DFT results

We ran rigid-ion Morse (force field) on orthorhombic BaZr4O9 in Pmmn and found that its GH is 46.10 GPa, its Young's modulus (Voigt–Reuss–Hill average) is 123.4 GPa, its ν_VRH is 0.339, its longitudinal wave speed cL in a polycrystal is 6.202 km s⁻¹, its vt (polycrystal) is 3.061 km s⁻¹ and its θD from elastic constants is 409.7 K.
When NiSbSe4 in C2/m (at 1 GPa) is calculated with rVV10, the volume per atom is 22.8 A^3/atom.
We ran DFT (PBEsol) on orthorhombic K2Au2ZrTe4 in C222 (remark: doubtful) and found that its electron band mass is 0.43 m0.
We ran DFT (r2SCAN) on tetragonal FePt6Cu in P4/mmm (remark: without LO-TO splitting) and found that its highest phonon wavenumber at q = 0 (without LO–TO splitting) is 200 cm⁻¹.
We ran MEAM (force field) on MnNi10 in C2/m (+3.6% uniaxial strain along [010], other dimensions held) and found that its energy relative to the unstrained structure is 10.71 meV atom⁻¹ and its uniaxial stress σ (positive in tension) is 8.365 GPa.
When rhombohedral CrGaB2O6 in R-3 (↑↑ spin arrangement) is calculated with DFT (PBEsol), the calculated Eg is 2.09 eV.
We ran DFT (PBEsol) on tetragonal In4AlP3Bi2 in I-4m2 and found that its enthalpy of formation is -0.04 eV atom⁻¹.
We ran r²SCAN0 on tetragonal Na2SeCl2Br4 in I4/m and found that its calculated Eg is 3.70 eV.
We ran SCAN on hexagonal NbB2 (niobium diboride) in P6_3/mmc (fixed WB2 cell) and found that its mean density of states in a window of roughly ±0.4 eV centred on EF is 0.117 states/eV per atom.
When orthorhombic Ti3C2N in Immm (at 6 gigapascals) is calculated with revTPSS, the mean density of states in a window of roughly ±0.2 eV centred on EF is 0.255 states/eV per atom.
We ran DFT (PBEsol) on rhombohedral Ag6Sn in R-3m and found that its mean density of states in a window of roughly ±0.2 eV centred on EF is 0.265 states/eV per atom.
We ran hybrid DFT (HSE06) on monoclinic Na8Ba2Bi3Sb in Pm and found that its calculated lowest direct bandgap is 0.811 eV.
When Mg3N2 in P-3m1 is calculated with RPA@r²SCAN, the enthalpy of formation is -0.80 eV atom⁻¹. As measured, Mg3N2 (Ia-3) has a formation enthalpy of -0.956 eV/atom (298 K).
We ran DFT (r2SCAN) on monoclinic Lu3ScGe4 in Cm ((010) plane strained biaxially by +1%) and found that its a-axis length is 8.321 Å, its b lattice parameter is 7.644 Å, its c-axis length is 5.629 Å, its D_calc is 8.588 g/cc, its ⟨dNN⟩ is 2.758 Å and its min. Ge–1NN distance is 2.648 Å.
We ran GW (G0W0@r²SCAN) on Pb4SnSe2Te3 in R-3m (+0.75% biaxial strain in the (0001) plane) and found that its calculated Eg is 0.58 eV.
We ran MACE-MPA-0 (machine-learned potential) on Sc2Al3BN6 in R3 (+3% biaxial strain in the (0001) plane) and found that its half-trace of the in-plane stress tensor (compression negative) is 6.824 GPa.